First-principles data

Calculations on the (010) surface plane of monoclinic LaNiO3 [C2/c] (thickness t = 5.4 Å) with HSE yield a valence band maximum below the vacuum level of 6.73 eV.